{"formula": "BaIrAs", "sg": "P2₁3", "xc": "r2SCAN", "net spin moment [μB per atom]": 0.00}